## hexagonal SrRh6Ge4 (P-6m2)
DFT (r2SCAN) results
volume per atom: 16 A^3/atom

## monoclinic Hf4C2N (C2/m)
DFT (r2SCAN) results
volume per atom: 14 A^3/atom

## orthorhombic GaAl2N3 (Cmc2_1)
r2SCAN+rVV10 results
volume per atom: 11 A^3/atom

## hexagonal Zn2Ga2O5 (P6_3/mmc)
DFT (r2SCAN) results
volume per atom: 11 A^3/atom

## Ca12(SO)(O2)5F12 (P1)
DFT (r2SCAN) results
volume per atom: 14 A^3/atom

## PtB26N27 (P1)
r2SCAN+rVV10 results
volume per atom: 9 A^3/atom

## Ni27Si36C (Cm), no spin
DFT (r2SCAN) results
volume per atom: 13 A^3/atom

## orthorhombic CaNiAl2 (Cmcm)
DFT (r2SCAN) results
volume per atom: 19 A^3/atom

## orthorhombic Sm3SbO7 (Cmcm)
DFT (r2SCAN) results
volume per atom: 14 A^3/atom

## monoclinic Ba3NF3 (P2_1/m)
DFT (r2SCAN) results
volume per atom: 23 A^3/atom

## tetragonal Sr4Ta3O10 (I4/mmm)
r2SCAN+rVV10 results
volume per atom: 14 A^3/atom

## cubic Yb4Bi3 (I-43d)
r2SCAN+rVV10 results
volume per atom: 30 A^3/atom